Computed values

Crystal	Space group	System	Method	Remark	Result
triclinic Ga(OH)2F(11-1) surface	P-1	against: InP	band alignment (HSE06, as a correction to r2SCAN+rVV10)	about 0.5 eV less on a face of like energy	HSE06 hole injection barrier from InP at the lowest-energy surface 4.56 eV
Cs2AgScF6	Fm-3m	(110) surface, against: InP	band alignment (HSE06, as a correction to r2SCAN+rVV10)	about 1.6 eV less on a face of like energy	HSE06 hole injection barrier from InP at the lowest-energy surface 1.82 eV; lower of the HSE06 electron and hole injection barriers from InP 1.82 eV